Formula  Symmetry  Method  Result
cubic Ti4Mn2C  Fd-3m  r²SCAN  volume 14 Å³/atom
Zn3Sb2P4  I212121  r2SCAN+rVV10  volume 21 Å³/atom
(112)-oriented orthorhombic HgCd2TeSe2 surface  Imm2  r²SCAN  surface energy 0.4 J/m2
monoclinic CuWO3(NO3)  P21  r2SCAN+rVV10  formation energy -1.2 eV/atom
monoclinic Cu3HfO5  P21  r²SCAN  density 7.56 g/cm³; energy above competing phases 54 meV/atom; cohesive energy 5.31 eV/atom
monoclinic CoB2O4 (cobalt metaborate)  Cc  r2SCAN+U  formation energy -2.2 eV/atom
cubic CdMn3S4  P-43m  HSE06  computed least direct gap 3.18 eV
monoclinic Sc2GaTiO5  Cm  r2SCAN+U  volume 13 Å³/atom
monoclinic CoPd2Te2  C2  r²SCAN  shear modulus 29 GPa; Young's modulus 76 GPa
hexagonal Cu3GeO5  P63/mmc  r²SCAN  volume 12 Å³/atom
half-Heusler TiIrSb  -  r²SCAN  shear modulus 71 GPa; Young's modulus 187 GPa
Ge2N  P21  r²SCAN  computed least direct gap 1.95 eV